Calculated properties

DFT (PBEsol) gives a substitutional Sn impurity at the Ge site in 312 MAX phase Ti3C2Ge (with 16.7% tin) a lattice constant a of 3.073 angstrom, a unit cell dimension c of 17.87 angstrom, a ⟨dNN⟩ (dopant site, 12-fold coordination) of 2.946 angstrom and a ΔV/V (per-atom volumes) of 1.387 %. PBE+D3(BJ) predicts that Sb substituting for Sn in SnPtS2Se2 [P3m1] (1 in 4) has a lattice constant a of 3.702 angstrom, a unit cell dimension c of 11.06 angstrom, a ⟨dNN⟩ (dopant site, 6-fold coordination) of 2.692 angstrom and a ΔV/V (per-atom volumes) of -0.005 %. PW91 gives the (100) surface of Ni2GeSi [P21] (4.7 Å film) a near-Fermi-level density of states (DOS, window half-width ≈ 0.2 eV) of 0.413 states/eV per atom. PET-OMAD-S (machine-learned potential) gives Al3InN4 [Pmmm] a heat of formation of -0.85 eV per atom.